Simulation summary

Within r2SCAN meta-GGA, F on C's site next to Sc on Si's site in 4H-SiC in P63mc (in its lowest form at each charge) (remark: not checked against measurements) is found to have a relaxation volume (charge +1, Fermi level at the valence band top) of 11.4 Å³, a relaxation volume (charge +1, Fermi level at the conduction band bottom) of 11.7 Å³, a slope of the formation energy with tensile biaxial strain in the (001) plane (charge +1, Fermi level at the valence band top) of -324 meV/%, a slope of the formation energy with tensile strain under uniaxial stress along [100] (charge +1, Fermi level at the valence band top, minimum over orientations) of -142 meV/% and a slope of the formation energy with tensile strain under uniaxial stress along [100] (charge +1, Fermi level at the valence band top, maximum over orientations) of -104 meV/%.

C on Al's site next to Y on Al's site in α-Al2O3 in R-3c (in its lowest form at each charge) was studied in HSE06 hybrid DFT (remark: not checked against measurements), where its relaxation volume (charge -1, Fermi level at the valence band top) equals 15.4 Å³, its relaxation volume (charge -1, Fermi level at the conduction band bottom) equals 7.2 Å³, its slope of the formation energy with tensile biaxial strain in the (001) plane (charge -1, Fermi level at the valence band top) equals -378 meV/%, its slope of the formation energy with tensile strain under uniaxial stress along [100] (charge -1, Fermi level at the valence band top, minimum over orientations) equals -182 meV/% and its slope of the formation energy with tensile strain under uniaxial stress along [100] (charge -1, Fermi level at the valence band top, maximum over orientations) equals -75 meV/%.

Within DD-r2SCAN, a beryllium atom occupying a gallium lattice site neighboring a fluorine atom occupying an oxygen lattice site in monoclinic Ga2O3 (ground-state configuration in each charge state) (remark: not checked against measurements) is found to have a relaxation volume (charge 0) of -5.8 Å³, a slope of the formation energy with tensile biaxial strain in the (001) plane (charge 0) of 176 meV/% and a slope of the formation energy with tensile strain under uniaxial stress along [100] (charge 0) of 41 meV/%.

Within HSE06 hybrid DFT, substitutional sulfur neighboring an interstitial hydrogen atom in Si (ground-state configuration in each charge state) is found to have a relaxation volume (charge +1, Fermi level at the valence band top) of 5.0 Å³, a relaxation volume (charge +1, Fermi level at the conduction band bottom) of 2.2 Å³, a slope of the formation energy with tensile biaxial strain in the (001) plane (charge +1, Fermi level at the valence band top) of -39 meV/%, a slope of the formation energy with tensile strain under uniaxial stress along [110] (charge +1, Fermi level at the valence band top, minimum over orientations) of -42 meV/% and a slope of the formation energy with tensile strain under uniaxial stress along [110] (charge +1, Fermi level at the valence band top, maximum over orientations) of 6 meV/%.